Calculated properties

Compound & System & Method & Net Bader charge on the adsorbate's original atoms [e] & Work function change on adsorption [eV] \\
\hline
F₂ over Ru(0001) partly covered by a (2×2) O adlayer of one-quarter monolayer in hcp threefold hollows & coverage 0.99 per nm², reacted: split into 2 × F (on Ru), 1 F-F bond opened & r²SCAN+rVV10 & -1.22 & 0.75 \\